First-principles data

Crystal, System, Theory, Result
isolated neutral Ne–Si atom pair, lowest electronic state identified, scalar-relativistic r²SCAN, HOMO eigenvalue at an interatomic distance of 0.35 Å -7.47 eV; HOMO eigenvalue at an interatomic distance of 0.4 Å -6.87 eV; HOMO eigenvalue at an interatomic distance of 0.45 Å -6.37 eV; HOMO eigenvalue at an interatomic distance of 0.5 Å -5.97 eV; HOMO eigenvalue at an interatomic distance of 0.6 Å -5.02 eV; HOMO eigenvalue at an interatomic distance of 0.7 Å -4.42 eV
isolated neutral Co–Sb atom pair, lowest electronic state identified, scalar-relativistic r²SCAN, HOMO eigenvalue at an interatomic distance of 0.7 Å -5.46 eV; HOMO eigenvalue at an interatomic distance of 0.8 Å -5.71 eV; HOMO eigenvalue at an interatomic distance of 0.9 Å -5.87 eV; HOMO eigenvalue at an interatomic distance of 1 Å -5.18 eV; HOMO eigenvalue at an interatomic distance of 1.1 Å -5.37 eV; HOMO eigenvalue at an interatomic distance of 1.2 Å -4.82 eV
isolated neutral Kr–Lu atom pair, lowest electronic state identified, scalar-relativistic r²SCAN, HOMO eigenvalue at an interatomic distance of 0.8 Å -3.43 eV; HOMO eigenvalue at an interatomic distance of 0.9 Å -3.55 eV; HOMO eigenvalue at an interatomic distance of 1 Å -3.85 eV; HOMO eigenvalue at an interatomic distance of 1.1 Å -3.34 eV; HOMO eigenvalue at an interatomic distance of 1.2 Å -3.89 eV; HOMO eigenvalue at an interatomic distance of 1.3 Å -3.52 eV
isolated neutral O–P atom pair, lowest electronic state identified, scalar-relativistic r²SCAN, HOMO eigenvalue at an interatomic distance of 0.35 Å -4.73 eV; HOMO eigenvalue at an interatomic distance of 0.4 Å -4.47 eV; HOMO eigenvalue at an interatomic distance of 0.45 Å -4.22 eV; HOMO eigenvalue at an interatomic distance of 0.5 Å -4.00 eV; HOMO eigenvalue at an interatomic distance of 0.6 Å -3.59 eV; HOMO eigenvalue at an interatomic distance of 0.7 Å -4.36 eV
an isolated pair of neutral Ne and Fe atoms, lowest electronic state found, scalar-relativistic r²SCAN, HOMO eigenvalue at an interatomic distance of 1 Å -3.86 eV; HOMO eigenvalue at an interatomic distance of 1.1 Å -3.11 eV; HOMO eigenvalue at an interatomic distance of 1.2 Å -3.05 eV; HOMO eigenvalue at an interatomic distance of 1.3 Å -3.62 eV; HOMO eigenvalue at an interatomic distance of 1.4 Å -3.93 eV; HOMO eigenvalue at an interatomic distance of 1.5 Å -4.16 eV
isolated neutral H–Li atom pair, lowest electronic state identified, scalar-relativistic r²SCAN, HOMO eigenvalue at an interatomic distance of 0.25 Å -5.08 eV; HOMO eigenvalue at an interatomic distance of 0.3 Å -4.80 eV; HOMO eigenvalue at an interatomic distance of 0.35 Å -4.53 eV; HOMO eigenvalue at an interatomic distance of 0.4 Å -4.33 eV; HOMO eigenvalue at an interatomic distance of 0.45 Å -4.10 eV; HOMO eigenvalue at an interatomic distance of 0.5 Å -3.77 eV
an isolated pair of neutral Se and Sr atoms, lowest electronic state found, scalar-relativistic r²SCAN, HOMO eigenvalue at an interatomic distance of 0.3 Å -4.91 eV; HOMO eigenvalue at an interatomic distance of 0.35 Å -3.92 eV; HOMO eigenvalue at an interatomic distance of 0.4 Å -3.66 eV; HOMO eigenvalue at an interatomic distance of 0.45 Å -4.48 eV; HOMO eigenvalue at an interatomic distance of 0.5 Å -5.10 eV; HOMO eigenvalue at an interatomic distance of 0.6 Å -4.27 eV
isolated neutral Ge–Hf atom pair, lowest electronic state identified, scalar-relativistic r²SCAN, HOMO eigenvalue at an interatomic distance of 0.8 Å -4.77 eV; HOMO eigenvalue at an interatomic distance of 0.9 Å -4.31 eV; HOMO eigenvalue at an interatomic distance of 1 Å -3.68 eV; HOMO eigenvalue at an interatomic distance of 1.1 Å -4.32 eV; HOMO eigenvalue at an interatomic distance of 1.2 Å -4.37 eV; HOMO eigenvalue at an interatomic distance of 1.3 Å -4.20 eV
an isolated pair of neutral Co and Au atoms, lowest electronic state found, scalar-relativistic r²SCAN, HOMO eigenvalue at an interatomic distance of 0.8 Å -4.86 eV; HOMO eigenvalue at an interatomic distance of 0.9 Å -4.70 eV; HOMO eigenvalue at an interatomic distance of 1 Å -4.63 eV; HOMO eigenvalue at an interatomic distance of 1.1 Å -4.37 eV; HOMO eigenvalue at an interatomic distance of 1.2 Å -4.11 eV; HOMO eigenvalue at an interatomic distance of 1.3 Å -3.76 eV
isolated neutral B–S atom pair, lowest electronic state identified, scalar-relativistic r²SCAN, HOMO eigenvalue at an interatomic distance of 0.07 Å -2.71 eV; HOMO eigenvalue at an interatomic distance of 0.1 Å -2.80 eV; HOMO eigenvalue at an interatomic distance of 0.125 Å -2.66 eV; HOMO eigenvalue at an interatomic distance of 0.15 Å -2.61 eV; HOMO eigenvalue at an interatomic distance of 0.2 Å -2.53 eV; HOMO eigenvalue at an interatomic distance of 0.25 Å -1.18 eV
isolated neutral O–Ca atom pair, lowest electronic state identified, scalar-relativistic r²SCAN, HOMO eigenvalue at an interatomic distance of 0.8 Å -2.39 eV; HOMO eigenvalue at an interatomic distance of 0.9 Å -2.39 eV; HOMO eigenvalue at an interatomic distance of 1 Å -2.40 eV; HOMO eigenvalue at an interatomic distance of 1.1 Å -2.46 eV; HOMO eigenvalue at an interatomic distance of 1.2 Å -2.72 eV; HOMO eigenvalue at an interatomic distance of 1.3 Å -3.14 eV
an isolated pair of neutral Rh and Ag atoms, lowest electronic state found, scalar-relativistic r²SCAN, HOMO eigenvalue at an interatomic distance of 1.4 Å -3.80 eV; HOMO eigenvalue at an interatomic distance of 1.5 Å -4.09 eV; HOMO eigenvalue at an interatomic distance of 1.6 Å -4.38 eV; HOMO eigenvalue at an interatomic distance of 1.8 Å -4.63 eV; HOMO eigenvalue at an interatomic distance of 2 Å -4.86 eV; HOMO eigenvalue at an interatomic distance of 2.2 Å -4.99 eV